Simulation summary

Q: What does r2SCAN meta-GGA give for Y4Ga3Au in Cm?
A: The polycrystalline shear wave velocity is 2.363 km/s and the Debye temperature from elastic constants is 272.1 K.

Task: estimate the DFT (PBEsol) result for Fe5Pt4Pd in P4/mmm.
Answer: polycrystalline shear wave velocity 2.734 km/s and Debye temperature from elastic constants 382.7 K